Simulation summary

Calculations on an O atom (bonded to 2 In and 2 Zn; 3.29 Å from the defect) at interstitial H (charge -1; as a hydroxyl; nearest metals Zn at 2.4 Å, Zn at 2.5 Å, In at 2.7 Å, Zn at 2.9 Å and Zn at 3.3 Å) in amorphous multicomponent oxide with In, Ga and Zn cations in a mole ratio of 5:1:6 with HSE06 on r2SCAN geometries (remark: such values missed their lab check; a learned potential made the glass; it may ionize in a larger cell; metals trap two of the electrons, and in HSE06 such forms are almost never as stable as charge +1) yield a C_Q (e²qQ/h) of ¹⁷O of 2.00 MHz. With HSE06 on r2SCAN geometries, we obtain for an O atom (bonded to 1 In, 2 Ga and 1 Zn; 3.24 Å from the defect) at interstitial H (charge -1; as H on metal; nearest metals In at 1.9 Å, In at 2.0 Å, In at 2.8 Å, In at 3.1 Å and In at 3.4 Å) in amorphous multicomponent oxide with In, Ga and Zn cations in a mole ratio of 2:2:1 (remark: such values missed their lab check; a learned potential made the glass; usually not the lowest form at this charge) a C_Q (e²qQ/h) of ¹⁷O of 1.20 MHz. Calculations on an O atom (bonded to 3 In; 2.55 Å from the defect) at interstitial H (charge -1; as H on metal; nearest metals In at 1.8 Å, In at 2.2 Å, In at 2.5 Å, In at 3.0 Å and In at 3.2 Å) in amorphous In-Ga oxide (In:Ga = 2:1) with r2SCAN meta-GGA (remark: such values missed their lab check; a learned potential made the glass; usually not the lowest form at this charge; includes a lasting rearrangement of the glass) yield a C_Q (e²qQ/h) of ¹⁷O of -4.94 MHz and a quadrupolar asymmetry of 0.61. Calculations on an O atom (bonded to 3 In and 1 Zn; 3.17 Å from the defect) at an O vacancy (charge 0; the missing O was bonded to 3 In and 2 Zn; nearest metals In at 1.5 Å, Zn at 2.2 Å, Zn at 2.3 Å, In at 2.6 Å and In at 2.6 Å) in amorphous In-Zn oxide (In:Zn = 1:5) with LAK on r2SCAN geometries (remark: such values missed their lab check; a learned potential made the glass) yield a C_Q (e²qQ/h) of ¹⁷O of 2.49 MHz. With LAK on r2SCAN geometries, we obtain for an O atom (bonded to 2 In, 1 Ga and 1 Zn at 1.87 to 2.53 Å) in InGaZnO4 (amorphous, low density, 5.53 g/cm³) (quenched, defect-free, sample ID 4) (remark: such values missed their lab check; a learned potential made the glass) a C_Q (e²qQ/h) of ¹⁷O of 3.55 MHz. Calculations on an O atom (bonded to 2 In and 2 Zn; 3.64 Å from the defect) at interstitial H (charge -1; as a hydroxyl; nearest metals Ga at 2.4 Å, Zn at 2.6 Å, Zn at 2.8 Å, In at 2.9 Å and Ga at 3.0 Å) in amorphous multicomponent oxide with In, Ga and Zn cations in a mole ratio of 4:2:3 with LAK on r2SCAN geometries (remark: such values missed their lab check; a learned potential made the glass; metals trap two of the electrons, and in HSE06 such forms are almost never as stable as charge +1) yield a C_Q (e²qQ/h) of ¹⁷O of 2.77 MHz. With r2SCAN meta-GGA, we obtain for an O atom (bonded to 1 Ga and 2 Zn at 1.83 to 1.95 Å) in amorphous multicomponent oxide with In, Ga and Zn cations in a mole ratio of 1:3:6 (quenched, defect-free, sample ID 3) (remark: such values missed their lab check; a learned potential made the glass) a C_Q (e²qQ/h) of ¹⁷O of 4.61 MHz and a quadrupolar asymmetry of 0.53. Calculations on an O atom (bonded to 4 Zn at 1.91 to 2.07 Å) in amorphous In-Zn oxide (In:Zn = 1:3) (defect-free, quenched sample 3) with r2SCAN with semicore states (remark: such values missed their lab check; a learned potential made the glass) yield a C_Q (e²qQ/h) of ¹⁷O of 1.53 MHz. With r2SCAN meta-GGA, we obtain for an O atom (bonded to 2 Ga and 1 Zn at 1.83 to 1.90 Å) in amorphous In-Ga-Zn oxide (In:Ga:Zn = 1:3:2) (defect-free, quenched sample 7) (remark: such values missed their lab check; a learned potential made the glass) a C_Q (e²qQ/h) of ¹⁷O of 4.96 MHz and a quadrupolar asymmetry of 0.31. With LAK on r2SCAN geometries, we obtain for an O atom (bonded to 4 In; 3.57 Å from the defect) at an O vacancy (charge +2; the missing O was bonded to 4 In; nearest metals In at 2.3 Å, In at 2.4 Å, In at 2.4 Å, In at 2.8 Å and In at 3.4 Å) in amorphous multicomponent oxide with In, Ga and Zn cations in a mole ratio of 10:1:1 (remark: such values missed their lab check; a learned potential made the glass) a C_Q (e²qQ/h) of ¹⁷O of 1.89 MHz. Calculations on an O atom (bonded to 3 Ga at 1.84 to 2.03 Å) (the higher in coupling of 2 such) in a-Ga2O3 (quenched, defect-free, sample ID 1) with HSE06 on r2SCAN geometries (remark: such values missed their lab check; a learned potential made the glass) yield a C_Q (e²qQ/h) of ¹⁷O of 6.73 MHz. With r2SCAN with semicore states, we obtain for an O atom (bonded to 3 In at 2.09 to 2.14 Å) in amorphous In-Zn oxide (In:Zn = 2:1) (defect-free, quenched sample 2) (remark: such values missed their lab check; a learned potential made the glass) a C_Q (e²qQ/h) of ¹⁷O of 5.58 MHz. With LAK on r2SCAN geometries, we obtain for an O atom (bonded to 1 In, 1 Ga and 1 Zn; 2.21 Å from the defect) at interstitial H (charge +1; as a hydroxyl; nearest metals Ga at 2.4 Å, Zn at 2.7 Å, Zn at 2.8 Å, Zn at 2.9 Å and Ga at 3.0 Å) in amorphous multicomponent oxide with In, Ga and Zn cations in a mole ratio of 3:1:1 (remark: such values missed their lab check; a learned potential made the glass) a C_Q (e²qQ/h) of ¹⁷O of 4.00 MHz. Calculations on an O atom (bonded to 4 In; 3.93 Å from the defect) at an O vacancy (charge 0; the missing O was bonded to 1 In, 1 Ga and 2 Zn; nearest metals Ga at 1.7 Å, In at 1.9 Å, Zn at 2.0 Å, Zn at 2.6 Å and Ga at 2.8 Å) in amorphous multicomponent oxide with In, Ga and Zn cations in a mole ratio of 2:1:3 with r2SCAN meta-GGA (remark: such values missed their lab check; a learned potential made the glass; it may ionize in a larger cell) yield a C_Q (e²qQ/h) of ¹⁷O of -1.38 MHz and a quadrupolar asymmetry of 0.68. Calculations on an O atom (bonded to 4 Zn; 3.06 Å from the defect) at an O vacancy holding one H (charge +1; as H on metal; the missing O was bonded to 4 Zn; nearest metals Zn at 1.9 Å, Zn at 2.1 Å, Zn at 2.4 Å, Zn at 2.8 Å and Zn at 2.9 Å) in amorphous multicomponent oxide with In, Ga and Zn cations in a mole ratio of 1:1:4 with LAK on r2SCAN geometries (remark: such values missed their lab check; a learned potential made the glass) yield a C_Q (e²qQ/h) of ¹⁷O of -1.10 MHz. With HSE06 on r2SCAN geometries, we obtain for an O atom (bonded to 2 Ga and 1 Zn at 1.79 to 2.08 Å) in amorphous Ga-Zn oxide (Ga:Zn = 2:1) (defect-free, quenched sample 1) (remark: such values missed their lab check; a learned potential made the glass; the sign means little, as η is near 1) a C_Q (e²qQ/h) of ¹⁷O of -3.98 MHz. Calculations on an O atom (bonded to 2 In and 1 Ga; 3.23 Å from the defect) at interstitial H (charge -1; as a hydroxyl; nearest metals Zn at 2.4 Å, In at 2.5 Å, In at 2.5 Å, In at 2.6 Å and In at 2.9 Å) in amorphous multicomponent oxide with In, Ga and Zn cations in a mole ratio of 2:3:1 with r2SCAN meta-GGA (remark: such values missed their lab check; a learned potential made the glass; metals trap two of the electrons, and in HSE06 such forms are almost never as stable as charge +1; includes a lasting rearrangement of the glass) yield a C_Q (e²qQ/h) of ¹⁷O of 4.78 MHz and a quadrupolar asymmetry of 0.41. With LAK on r2SCAN geometries, we obtain for an O atom (bonded to 1 Ga and 3 Zn; 3.29 Å from the defect) at an O vacancy (charge +2; the missing O was bonded to 1 In, 1 Ga and 2 Zn; nearest metals In at 2.3 Å, Zn at 2.4 Å, Zn at 2.5 Å, Ga at 3.1 Å and Zn at 3.2 Å) in amorphous multicomponent oxide with In, Ga and Zn cations in a mole ratio of 4:1:1 (remark: such values missed their lab check; a learned potential made the glass; includes a lasting rearrangement of the glass) a C_Q (e²qQ/h) of ¹⁷O of 1.95 MHz. With LAK on r2SCAN geometries, we obtain for an O atom (bonded to 4 Ga at 1.87 to 2.09 Å) in a-In-Ga-O (cation ratio In:Ga = 1:5) (quenched, defect-free, sample ID 2) (remark: such values missed their lab check; a learned potential made the glass) a C_Q (e²qQ/h) of ¹⁷O of 2.23 MHz. Calculations on an O atom (bonded to 1 Ga and 2 Zn; 2.70 Å from the defect) at interstitial H (charge +1; as a hydroxyl; nearest metals Ga at 2.3 Å, Zn at 2.6 Å, Ga at 2.7 Å, Zn at 2.9 Å and Zn at 3.1 Å) in amorphous Ga-Zn oxide (Ga:Zn = 1:5) with r2SCAN meta-GGA (remark: such values missed their lab check; a learned potential made the glass; the sign means little, as η is near 1) yield a C_Q (e²qQ/h) of ¹⁷O of -4.37 MHz and a quadrupolar asymmetry of 0.91. Calculations on an O atom (bonded to 2 Ga and 2 Zn; 2.92 Å from the defect) at interstitial H (charge +1; as a hydroxyl; nearest metals Ga at 2.3 Å, Zn at 2.5 Å, Ga at 2.5 Å, Ga at 2.5 Å and Zn at 2.8 Å) in amorphous multicomponent oxide with In, Ga and Zn cations in a mole ratio of 1:4:1 with LAK on r2SCAN geometries (remark: such values missed their lab check; a learned potential made the glass) yield a C_Q (e²qQ/h) of ¹⁷O of -2.77 MHz. With LAK on r2SCAN geometries, we obtain for an O atom (bonded to 3 In and 1 Zn; 3.20 Å from the defect) at interstitial H (charge -1; as a hydroxyl; nearest metals In at 2.6 Å, In at 2.7 Å, In at 3.0 Å, In at 3.0 Å and In at 3.1 Å) in amorphous multicomponent oxide with In, Ga and Zn cations in a mole ratio of 3:1:2 (remark: such values missed their lab check; a learned potential made the glass; the structure isn't a minimum in HSE06; it may ionize in a larger cell; metals trap two of the electrons, and in HSE06 such forms are almost never as stable as charge +1; includes a lasting rearrangement of the glass) a C_Q (e²qQ/h) of ¹⁷O of 2.21 MHz. Calculations on an O atom (of a hydroxyl; neighbours In at 2.19 Å (which has 5 O), In at 2.24 Å (7 O), In at 2.28 Å (6 O); H at 1.004 Å; 1.0 Å from the defect) at interstitial H (charge -1; as a hydroxyl; nearest metals In at 2.4 Å, In at 2.5 Å, In at 2.6 Å, In at 2.8 Å and In at 3.1 Å) in a-In2O3 with r2SCAN meta-GGA (remark: such values missed their lab check; a learned potential made the glass; the structure isn't a minimum in HSE06; metals trap two of the electrons, and in HSE06 such forms are almost never as stable as charge +1; includes a lasting rearrangement of the glass) yield a C_Q (e²qQ/h) of ¹⁷O of -3.36 MHz and a quadrupolar asymmetry of 0.66. With r2SCAN meta-GGA, we obtain for an O atom (bonded to 1 In and 2 Ga at 1.81 to 2.14 Å) in a-In-Ga-O (cation ratio In:Ga = 1:1) (quenched, defect-free, sample ID 1) (remark: such values missed their lab check; a learned potential made the glass) a C_Q (e²qQ/h) of ¹⁷O of 4.29 MHz and a quadrupolar asymmetry of 0.61. Calculations on an O atom (bonded to 2 In and 1 Ga; 3.40 Å from the defect) at an O vacancy (charge +2; the missing O was bonded to 2 In and 1 Zn; nearest metals Zn at 2.0 Å, In at 2.4 Å, In at 2.5 Å, In at 3.4 Å and In at 3.5 Å) in amorphous In-Ga-Zn oxide (In:Ga:Zn = 5:1:3) with r2SCAN meta-GGA (remark: such values missed their lab check; a learned potential made the glass) yield a C_Q (e²qQ/h) of ¹⁷O of 5.20 MHz and a quadrupolar asymmetry of 0.61.